Calculated properties

r2SCAN gives an O atom (bonded to 2 In and 2 Zn; 2.67 Å from the defect) at an O vacancy holding one H (charge -1; as H on metal; the missing O was bonded to 2 In and 2 Zn; nearest metals In at 2.1 Å, Zn at 2.2 Å, Zn at 2.3 Å, In at 2.4 Å and In at 2.8 Å) in amorphous In-Ga-Zn oxide (In:Ga:Zn = 4:2:3) (remark: such values missed their lab check; a learned potential made the glass; it may ionize in a larger cell; metals trap two of the electrons, and in HSE06 such forms are almost never as stable as charge +1) an oxygen-17 quadrupolar coupling C_Q of 2.87 MHz and an asymmetry η_Q of the quadrupole coupling tensor of 0.70.
LAK on r2SCAN geometries gives an O atom (bonded to 1 In and 2 Zn; 3.88 Å from the defect) at an O vacancy holding one H (charge +1; as H on metal; the missing O was bonded to 2 In and 2 Zn; nearest metals In at 2.2 Å, Zn at 2.3 Å, Zn at 3.2 Å, In at 3.3 Å and Ga at 3.5 Å) in low-density amorphous structure of InGaZnO₄ at 5.24 grams per cubic centimetre (remark: such values missed their lab check; a learned potential made the glass; includes a lasting rearrangement of the glass) an oxygen-17 quadrupolar coupling C_Q of 3.94 MHz.
r2SCAN predicts that an O atom (bonded to 1 Ga and 3 Zn at 1.93 to 2.13 Å) in Ga-Zn-O in the amorphous phase (Ga:Zn at. ratio 1:5) (defect-free, melt-quenched sample 2) (remark: such values missed their lab check; a learned potential made the glass) has an oxygen-17 quadrupolar coupling C_Q of -3.22 MHz and an asymmetry η_Q of the quadrupole coupling tensor of 0.50.
HSE06 on r2SCAN geometries gives an O atom (neighbours Ga at 1.84 Å (which has 4 O), Zn at 1.94 Å (4 O), Zn at 1.94 Å (4 O); 2.58 Å from the defect) at an O vacancy holding one H (charge -1; as H on metal; the missing O was bonded to 1 In and 2 Zn; nearest metals Zn at 1.9 Å, Zn at 2.3 Å, Zn at 2.9 Å, In at 2.9 Å and Zn at 3.3 Å) in amorphous In-Ga-Zn-O (In:Ga:Zn = 1:1:2) (remark: such values missed their lab check; a learned potential made the glass; it may ionize in a larger cell; metals trap two of the electrons, and in HSE06 such forms are almost never as stable as charge +1; includes a lasting rearrangement of the glass) an oxygen-17 quadrupolar coupling C_Q of 4.41 MHz and an asymmetry η_Q of the quadrupole coupling tensor of 0.52.
r2SCAN predicts that an O atom (bonded to 3 In and 1 Zn; 3.25 Å from the defect) at an O vacancy holding one H (charge -1; as H on metal; the missing O was bonded to 4 In; nearest metals In at 1.9 Å, In at 2.4 Å, In at 2.7 Å, In at 2.9 Å and In at 3.5 Å) in amorphous In-Ga-Zn-O (In:Ga:Zn = 2:1:1) (remark: such values missed their lab check; a learned potential made the glass; it may ionize in a larger cell; metals trap two of the electrons, and in HSE06 such forms are almost never as stable as charge +1) has an oxygen-17 quadrupolar coupling C_Q of 0.95 MHz and an asymmetry η_Q of the quadrupole coupling tensor of 0.56.
HSE06 on r2SCAN geometries predicts that an O atom (bonded to 2 In and 1 Ga; 2.82 Å from the defect) at an O vacancy (charge +2; the missing O was bonded to 3 In and 1 Zn; nearest metals In at 2.4 Å, In at 2.5 Å, In at 2.6 Å, Zn at 2.8 Å and In at 3.5 Å) in amorphous In-Ga-Zn-O (In:Ga:Zn = 3:1:2) (remark: such values missed their lab check; a learned potential made the glass) has an oxygen-17 quadrupolar coupling C_Q of 5.66 MHz.
r2SCAN gives an O atom (bonded to 1 In, 1 Ga and 2 Zn; to 1 In, 1 Ga and 1 Zn without the defect; 3.92 Å from the defect) at an O vacancy (charge 0; the missing O was bonded to 4 In; nearest metals In at 1.7 Å, In at 1.9 Å, In at 2.1 Å, In at 2.6 Å and Zn at 3.2 Å) in amorphous In-Ga-Zn-O (In:Ga:Zn = 5:1:3) (remark: such values missed their lab check; a learned potential made the glass; it may ionize in a larger cell; the sign means little, as η is near 1) an oxygen-17 quadrupolar coupling C_Q of -3.34 MHz and an asymmetry η_Q of the quadrupole coupling tensor of 0.91.
HSE06 on r2SCAN geometries gives an O atom (bonded to 2 In and 1 Zn; 2.71 Å from the defect) at an O vacancy (charge 0; the missing O was bonded to 3 In and 1 Ga; nearest metals Ga at 1.7 Å, In at 2.2 Å, In at 2.5 Å, In at 2.6 Å and Zn at 3.1 Å) in amorphous In-Ga-Zn-O (In:Ga:Zn = 1:3:2) (remark: such values missed their lab check; a learned potential made the glass) an oxygen-17 quadrupolar coupling C_Q of 5.62 MHz.
LAK on r2SCAN geometries gives an O atom (bonded to 1 In and 3 Zn; 3.74 Å from the defect) at interstitial H (charge -1; as a hydroxyl; nearest metals Zn at 2.5 Å, Zn at 2.5 Å, Zn at 2.6 Å, Zn at 2.6 Å and In at 2.7 Å) in amorphous In-Zn oxide (In:Zn = 1:2) (remark: such values missed their lab check; a learned potential made the glass; it may ionize in a larger cell; metals trap two of the electrons, and in HSE06 such forms are almost never as stable as charge +1) an oxygen-17 quadrupolar coupling C_Q of -3.31 MHz.
HSE06 on r2SCAN geometries gives an O atom (neighbours Ga at 1.90 Å (which has 4 O), Zn at 1.94 Å (4 O), Zn at 1.98 Å (3 O), Zn at 2.06 Å (4 O); 3.45 Å from the defect) at an O vacancy (charge 0; the missing O was bonded to 4 Zn; nearest metals Zn at 1.5 Å, Zn at 1.8 Å, Zn at 1.9 Å, Zn at 2.8 Å and Zn at 3.3 Å) in amorphous In-Ga-Zn oxide (In:Ga:Zn = 1:1:4) (remark: such values missed their lab check; a learned potential made the glass) an oxygen-17 quadrupolar coupling C_Q of -1.31 MHz and an asymmetry η_Q of the quadrupole coupling tensor of 0.35.
HSE06 on r2SCAN geometries gives an O atom (bonded to 2 Ga and 2 Zn at 1.83 to 2.43 Å) in amorphous In-Ga-Zn-O (In:Ga:Zn = 1:3:6) (defect-free, melt-quenched sample 4) (remark: such values missed their lab check; a learned potential made the glass) an oxygen-17 quadrupolar coupling C_Q of 3.83 MHz.
r2SCAN gives an O atom (bonded to 3 Ga; 3.28 Å from the defect) at interstitial H (charge +1; as a hydroxyl; nearest metals Ga at 2.2 Å, Ga at 2.5 Å, Ga at 2.7 Å, In at 2.8 Å and Ga at 3.3 Å) in amorphous In-Ga-Zn-O (In:Ga:Zn = 2:2:1) (remark: such values missed their lab check; a learned potential made the glass) an oxygen-17 quadrupolar coupling C_Q of 4.44 MHz and an asymmetry η_Q of the quadrupole coupling tensor of 0.11.
LAK on r2SCAN geometries predicts that an O atom (bonded to 3 In and 1 Zn at 2.06 to 2.16 Å) in In-Zn-O in the amorphous phase (In:Zn at. ratio 5:1) (defect-free, melt-quenched sample 1) (remark: such values missed their lab check; a learned potential made the glass) has an oxygen-17 quadrupolar coupling C_Q of -1.81 MHz.
r2SCAN predicts that an O atom (bonded to 4 In; 3.01 Å from the defect) at an O vacancy holding one H (charge +1; as H on metal; the missing O was bonded to 3 In and 1 Ga; nearest metals In at 2.1 Å, Ga at 2.2 Å, In at 2.3 Å, In at 2.7 Å and Zn at 3.0 Å) in amorphous In-Ga-Zn-O (In:Ga:Zn = 4:1:1) (remark: such values missed their lab check; a learned potential made the glass) has an oxygen-17 quadrupolar coupling C_Q of 3.03 MHz and an asymmetry η_Q of the quadrupole coupling tensor of 0.87.
LAK on r2SCAN geometries predicts that an O atom (bonded to 3 Ga; 3.52 Å from the defect) at an O vacancy (charge +2; the missing O was bonded to 3 Ga; nearest metals Ga at 2.1 Å, Ga at 2.4 Å, Ga at 3.0 Å, Ga at 3.2 Å and Ga at 3.5 Å) in a-Ga₂O₃ (remark: such values missed their lab check; a learned potential made the glass; the structure isn't a minimum in HSE06; includes a lasting rearrangement of the glass) has an oxygen-17 quadrupolar coupling C_Q of 5.61 MHz.
HSE06 on r2SCAN geometries predicts that an O atom (bonded to 3 In and 1 Ga; 2.73 Å from the defect) at an O vacancy holding one H (charge -1; as H on metal; the missing O was bonded to 2 In and 2 Ga; nearest metals Ga at 2.0 Å, In at 2.2 Å, In at 2.4 Å, Ga at 2.5 Å and Ga at 3.3 Å) in In-Ga-O in the amorphous phase (In:Ga at. ratio 3:1) (remark: such values missed their lab check; a learned potential made the glass; it may ionize in a larger cell; metals trap two of the electrons, and in HSE06 such forms are almost never as stable as charge +1; includes a lasting rearrangement of the glass) has an oxygen-17 quadrupolar coupling C_Q of -2.67 MHz.